orthorhombic K₂AuAs (potassium gold arsenide) (#63) by GGA-PBEsol => min. optical phonon freq. at Γ (imag. as negative) 44.15 cm-1
CdI2-type hafnium(IV) selenide, +1.2% shear strain between [1-100] and [11-20] by r2SCAN+D3(BJ) => energy relative to the unstrained structure 0.581 meV per atom, shearing stress (τ) 0.620 GPa
rhombohedral Sc₃GaAlN₅ (scandium gallium aluminum nitride) (#160) by r2SCAN+SOC => theoretical band gap 2.8 eV
Ir2Cu2Ni (R-3m) by r²SCAN => lattice constant a 2.650 Å, unit-cell edge length c 31.28 Å, crystal density 14.93 g/cc, average nearest-neighbor distance 2.545 Å